DFT results

formula & symmetry & system & functional & remark & result \\
\hline
wurtzite AlN & P63mc & Sc on Al's site next to Zr on Al's site, in its lowest form at each charge & r2SCAN & not checked against measurements & lowest eigenvalue of the elastic dipole tensor in charge state +1, with the Fermi level at the VBM (positive for lattice expansion) 18.8 eV; elastic dipole tensor, middle principal component, q = +1, EF at VBM, positive if the defect expands the lattice 20.8 eV; elastic dipole tensor, max. principal value (q = +1, EF at VBM, > 0 for expansion) 21.6 eV \\
rhombohedral LaAlO3 & R-3c & Co on Al's site, in its lowest form at each charge & r2SCAN & rough, as the host's stress is far from linear; not checked against measurements & lowest principal value of the force dipole tensor at defect charge q = 0 (positive when it dilates the crystal) -0.1 eV; P2 (q = 0), elastic dipole tensor eigenvalue with P1 ≤ P2 ≤ P3 (positive for expansion) 0.6 eV; largest principal value of the elastic dipole tensor in charge state 0 (positive for lattice expansion) 0.6 eV \\
zincblende gallium phosphide & F-43m & magnesium-for-gallium substitution next to a cadmium-for-gallium substitution, in its lowest form at each charge & HSE06 & not checked against measurements & lowest eigenvalue of the elastic dipole tensor in charge state -1, with the Fermi level at the VBM (positive for lattice expansion) 3.2 eV; elastic dipole tensor, middle principal component, q = -1, EF at VBM, positive if the defect expands the lattice 11.3 eV; elastic dipole tensor, max. principal value (q = -1, EF at VBM, > 0 for expansion) 11.8 eV \\
zincblende gallium arsenide & - & molybdenum-for-gallium substitution, in its lowest form at each charge & DD-r2SCAN & the spin is unsure & lowest principal value of the force dipole tensor at defect charge q = 0 (positive when it dilates the crystal) 1.0 eV; P2 (q = 0), elastic dipole tensor eigenvalue with P1 ≤ P2 ≤ P3 (positive for expansion) 1.0 eV; largest principal value of the elastic dipole tensor in charge state 0 (positive for lattice expansion) 2.3 eV \\
monoclinic gallium oxide & - & oxygen self-interstitial next to an indium-for-gallium substitution, in its lowest form at each charge & r2SCAN & the pair may not be bound; the supercell may bias an open shell's anisotropy; not checked against measurements & lowest eigenvalue of the elastic dipole tensor in charge state +1, with the Fermi level at the VBM (positive for lattice expansion) 15.5 eV; elastic dipole tensor, middle principal component, q = +1, EF at VBM, positive if the defect expands the lattice 19.9 eV; elastic dipole tensor, max. principal value (q = +1, EF at VBM, > 0 for expansion) 20.4 eV \\
BN & F-43m & C on B's site next to Si on B's site, in its lowest form at each charge & HSE06 & the pair may not be bound; not checked against measurements & lowest eigenvalue of the elastic dipole tensor in charge state +2, with the Fermi level at the VBM (positive for lattice expansion) 14.0 eV; elastic dipole tensor, middle principal component, q = +2, EF at VBM, positive if the defect expands the lattice 15.0 eV; elastic dipole tensor, max. principal value (q = +2, EF at VBM, > 0 for expansion) 15.8 eV \\
sapphire (alumina) & - & carbon-for-oxygen substitution next to a carbon-for-oxygen substitution, in its lowest form at each charge & DD-r2SCAN & the supercell may bias an open shell's anisotropy; not checked against measurements & lowest eigenvalue of the elastic dipole tensor in charge state +1, with the Fermi level at the VBM (positive for lattice expansion) 5.7 eV; elastic dipole tensor, middle principal component, q = +1, EF at VBM, positive if the defect expands the lattice 15.2 eV; elastic dipole tensor, max. principal value (q = +1, EF at VBM, > 0 for expansion) 30.5 eV \\
hexagonal gallium nitride & - & calcium-for-gallium substitution next to a calcium-for-gallium substitution, in its lowest form at each charge & r2SCAN & the pair may not be bound; not checked against measurements & lowest eigenvalue of the elastic dipole tensor in charge state -2, with the Fermi level at the VBM (positive for lattice expansion) 24.1 eV; elastic dipole tensor, middle principal component, q = -2, EF at VBM, positive if the defect expands the lattice 29.0 eV; elastic dipole tensor, max. principal value (q = -2, EF at VBM, > 0 for expansion) 29.2 eV \\
4H-silicon carbide & - & silicon antisite on the carbon site next to a scandium-for-silicon substitution, in its lowest form at each charge & DD-r2SCAN & not checked against measurements & lowest principal value of the force dipole tensor at defect charge q = 0 (positive when it dilates the crystal) 13.8 eV; P2 (q = 0), elastic dipole tensor eigenvalue with P1 ≤ P2 ≤ P3 (positive for expansion) 44.0 eV; largest principal value of the elastic dipole tensor in charge state 0 (positive for lattice expansion) 44.0 eV \\
m-hafnium oxide & - & titanium-for-hafnium substitution next to a strontium-for-hafnium substitution, in its lowest form at each charge & HSE06 & the pair may not be bound; the supercell may bias an open shell's anisotropy; not checked against measurements & lowest eigenvalue of the elastic dipole tensor in charge state -3, with the Fermi level at the VBM (positive for lattice expansion) 11.8 eV; elastic dipole tensor, middle principal component, q = -3, EF at VBM, positive if the defect expands the lattice 13.8 eV; elastic dipole tensor, max. principal value (q = -3, EF at VBM, > 0 for expansion) 32.1 eV \\
magnesium oxide & Fm-3m & titanium-for-magnesium substitution next to a nitrogen-for-oxygen substitution, in its lowest form at each charge & HSE06 & the supercell may bias an open shell's anisotropy; not checked against measurements & lowest eigenvalue of the elastic dipole tensor in charge state -1, with the Fermi level at the VBM (positive for lattice expansion) 7.5 eV; elastic dipole tensor, middle principal component, q = -1, EF at VBM, positive if the defect expands the lattice 8.0 eV; elastic dipole tensor, max. principal value (q = -1, EF at VBM, > 0 for expansion) 9.7 eV \\
low quartz (silica) & - & carbon-for-silicon substitution next to a carbon-for-oxygen substitution, in its lowest form at each charge & HSE06 & the supercell may bias an open shell's anisotropy; not checked against measurements & lowest eigenvalue of the elastic dipole tensor in charge state +1, with the Fermi level at the VBM (positive for lattice expansion) -18.9 eV; elastic dipole tensor, middle principal component, q = +1, EF at VBM, positive if the defect expands the lattice -3.0 eV; elastic dipole tensor, max. principal value (q = +1, EF at VBM, > 0 for expansion) 5.0 eV \\
rutile tin dioxide & - & ruthenium in an interstitial position, in the lowest form on its migration path & r2SCAN & a rival form or path lies close; the supercell may bias an open shell's anisotropy; not checked against measurements & lowest eigenvalue of the elastic dipole tensor in charge state +2, with the Fermi level at the VBM (positive for lattice expansion) 7.1 eV; elastic dipole tensor, middle principal component, q = +2, EF at VBM, positive if the defect expands the lattice 8.7 eV; elastic dipole tensor, max. principal value (q = +2, EF at VBM, > 0 for expansion) 22.6 eV \\
zircon-type ZrSiO4 & - & phosphorus-for-silicon substitution next to a nitrogen-for-oxygen substitution, in its lowest form at each charge & DD-r2SCAN & not checked against measurements & lowest eigenvalue of the elastic dipole tensor in charge state -2, with the Fermi level at the VBM (positive for lattice expansion) 8.5 eV; elastic dipole tensor, middle principal component, q = -2, EF at VBM, positive if the defect expands the lattice 9.9 eV; elastic dipole tensor, max. principal value (q = -2, EF at VBM, > 0 for expansion) 23.3 eV \\
cubic boron arsenide & - & chromium-for-boron substitution, in its lowest form at each charge & HSE06 & not checked against measurements & lowest principal value of the force dipole tensor at defect charge q = 0 (positive when it dilates the crystal) 9.7 eV; P2 (q = 0), elastic dipole tensor eigenvalue with P1 ≤ P2 ≤ P3 (positive for expansion) 10.8 eV; largest principal value of the elastic dipole tensor in charge state 0 (positive for lattice expansion) 23.3 eV \\
diamond cubic Si & Fd-3m & Pt on Si's site next to interstitial O, in its lowest form at each charge & DD-r2SCAN & - & lowest principal value of the force dipole tensor at defect charge q = 0 (positive when it dilates the crystal) -3.3 eV; P2 (q = 0), elastic dipole tensor eigenvalue with P1 ≤ P2 ≤ P3 (positive for expansion) -0.7 eV; largest principal value of the elastic dipole tensor in charge state 0 (positive for lattice expansion) 21.7 eV \\
m-zirconia & - & vacancy on the zirconium sublattice next to a niobium-for-zirconium substitution, in its lowest form at each charge & DD-r2SCAN & the supercell may bias an open shell's anisotropy; not checked against measurements & lowest eigenvalue of the elastic dipole tensor in charge state -4, with the Fermi level at the VBM (positive for lattice expansion) 3.0 eV; elastic dipole tensor, middle principal component, q = -4, EF at VBM, positive if the defect expands the lattice 6.2 eV; elastic dipole tensor, max. principal value (q = -4, EF at VBM, > 0 for expansion) 21.4 eV \\
cubic indium oxide & - & titanium-for-indium substitution next to a carbon-for-oxygen substitution, in its lowest form at each charge & HSE06 & not checked against measurements & lowest eigenvalue of the elastic dipole tensor in charge state +1, with the Fermi level at the VBM (positive for lattice expansion) -7.1 eV; elastic dipole tensor, middle principal component, q = +1, EF at VBM, positive if the defect expands the lattice -2.6 eV; elastic dipole tensor, max. principal value (q = +1, EF at VBM, > 0 for expansion) 0.7 eV \\
cubic Sc2O3 & Ia-3 & N on O's site next to a vacancy of Sc, in its lowest form at each charge & r2SCAN & the supercell may bias an open shell's anisotropy; not checked against measurements & lowest eigenvalue of the elastic dipole tensor in charge state +1, with the Fermi level at the VBM (positive for lattice expansion) -3.3 eV; elastic dipole tensor, middle principal component, q = +1, EF at VBM, positive if the defect expands the lattice 2.3 eV; elastic dipole tensor, max. principal value (q = +1, EF at VBM, > 0 for expansion) 3.3 eV \\
HZO & Pc & tantalum-for-hafnium substitution next to a lanthanum-for-hafnium substitution, an ordered alloy, in its lowest form at each charge & HSE06 & the supercell may bias an open shell's anisotropy; not checked against measurements & lowest eigenvalue of the elastic dipole tensor in charge state -1, with the Fermi level at the VBM (positive for lattice expansion) 12.4 eV; elastic dipole tensor, middle principal component, q = -1, EF at VBM, positive if the defect expands the lattice 18.0 eV; elastic dipole tensor, max. principal value (q = -1, EF at VBM, > 0 for expansion) 23.0 eV \\
hexagonal lanthanum oxide & P-3m1 & calcium in an interstitial position, in the lowest form on its migration path & r2SCAN & not checked against measurements & lowest eigenvalue of the elastic dipole tensor in charge state +2, with the Fermi level at the VBM (positive for lattice expansion) 8.3 eV; elastic dipole tensor, middle principal component, q = +2, EF at VBM, positive if the defect expands the lattice 8.3 eV; elastic dipole tensor, max. principal value (q = +2, EF at VBM, > 0 for expansion) 12.6 eV \\
bixbyite yttrium oxide & - & vacancy on the yttrium sublattice next to a zirconium-for-yttrium substitution, in the lowest form on its migration path & PBEsol & a rival form or path lies close; not checked against measurements & lowest eigenvalue of the elastic dipole tensor in charge state -2, with the Fermi level at the VBM (positive for lattice expansion) -2.0 eV; elastic dipole tensor, middle principal component, q = -2, EF at VBM, positive if the defect expands the lattice 1.2 eV; elastic dipole tensor, max. principal value (q = -2, EF at VBM, > 0 for expansion) 9.4 eV \\
anatase titanium dioxide & - & yttrium-for-titanium substitution next to an aluminum-for-titanium substitution, in its lowest form at each charge & r2SCAN & not checked against measurements & lowest principal value of the force dipole tensor at defect charge q = 0 (positive when it dilates the crystal) 10.7 eV; P2 (q = 0), elastic dipole tensor eigenvalue with P1 ≤ P2 ≤ P3 (positive for expansion) 17.8 eV; largest principal value of the elastic dipole tensor in charge state 0 (positive for lattice expansion) 19.5 eV \\
body-centered cubic tantalum & - & substitutional sulfur impurity & RPBE & the same calculation in PBEsol missed its lab check & lowest eigenvalue of the elastic dipole tensor (positive for lattice expansion) -1.1 eV; middle principal value of the elastic dipole tensor Pij (positive = expands the crystal) -1.1 eV; P1 (elastic dipole principal values ordered P1 ≥ P2 ≥ P3, positive for dilatation of the crystal) 0.6 eV \\
diamond-cubic Ge & Fd-3m & N on Ge's site next to Sb on Ge's site, in its lowest form at each charge & DD-r2SCAN & - & lowest principal value of the force dipole tensor at defect charge q = 0 (positive when it dilates the crystal) -11.1 eV; P2 (q = 0), elastic dipole tensor eigenvalue with P1 ≤ P2 ≤ P3 (positive for expansion) -11.1 eV; largest principal value of the elastic dipole tensor in charge state 0 (positive for lattice expansion) 8.1 eV \\
diamond (carbon) & - & substitutional silicon impurity next to a substitutional aluminum impurity, in its lowest form at each charge & DD-r2SCAN & the pair may not be bound & lowest eigenvalue of the elastic dipole tensor in charge state -1, with the Fermi level at the VBM (positive for lattice expansion) 50.9 eV; elastic dipole tensor, middle principal component, q = -1, EF at VBM, positive if the defect expands the lattice 60.2 eV; elastic dipole tensor, max. principal value (q = -1, EF at VBM, > 0 for expansion) 60.2 eV \\
zincblende indium phosphide & F-43m & silicon-for-indium substitution next to a phosphorus antisite on the indium site, in its lowest form at each charge & HSE06 & the pair may not be bound & lowest eigenvalue of the elastic dipole tensor in charge state +3, with the Fermi level at the VBM (positive for lattice expansion) -11.7 eV; elastic dipole tensor, middle principal component, q = +3, EF at VBM, positive if the defect expands the lattice -10.9 eV; elastic dipole tensor, max. principal value (q = +3, EF at VBM, > 0 for expansion) -9.9 eV \\
wurtzite zinc oxide & P6_3mc & lithium-for-zinc substitution next to an indium-for-zinc substitution, in its lowest form at each charge & DD-r2SCAN & not checked against measurements & lowest principal value of the force dipole tensor at defect charge q = 0 (positive when it dilates the crystal) 1.5 eV; P2 (q = 0), elastic dipole tensor eigenvalue with P1 ≤ P2 ≤ P3 (positive for expansion) 3.9 eV; largest principal value of the elastic dipole tensor in charge state 0 (positive for lattice expansion) 4.2 eV \\
HfSiO4 & I41/amd & Al on Si's site next to Ti on Hf's site, in its lowest form at each charge & DD-r2SCAN & not checked against measurements & lowest eigenvalue of the elastic dipole tensor in charge state -1, with the Fermi level at the VBM (positive for lattice expansion) -5.5 eV; elastic dipole tensor, middle principal component, q = -1, EF at VBM, positive if the defect expands the lattice -5.0 eV; elastic dipole tensor, max. principal value (q = -1, EF at VBM, > 0 for expansion) 5.2 eV \\